crystal & symmetry & system & theory & result & measured \\
\hline
Zn2HgSSe2 & #119 & - & r2SCAN & hole effective mass m_h* harmonically averaged over directions 0.223 m₀ & - \\
ZnTe & - & at 0.5 GPa & PBEsol & hole effective mass m_h* harmonically averaged over directions 0.186 m₀; VRH shear modulus G 24.21 GPa; VRH Young's modulus 63.24 GPa; second-order elastic constant C11 75.13 GPa; second-order elastic constant C12 43.91 GPa & ZnTe (F-43m) at ambient pressure: shear modulus 23.5 GPa, Young's modulus 61.1 GPa; ZnTe (cubic, F-43m) at ambient pressure: C11 71.3 GPa, C12 40.7 GPa; ZnTe (zincblende, F-43m) at ambient pressure: hole mass 0.65 m_e \\